Computed values

r²SCAN predicts that Fr2RbGdF6 in Fm-3m has a V/N of 23.4 Å^3/atom.
r²SCAN+rVV10 gives HgPSe2S in P-1 a density of states effective mass for electrons of 0.50 m_e, an effective density of states in the conduction band at 300 K of 8.9e+18 cm^-3, a gap to the next-higher conduction band of 0.77 eV, a hole mass of 0.81 m_e, a hole DOS mass mdh of 0.89 m_e and a Nv at 300 K of 2.1e+19 cm^-3.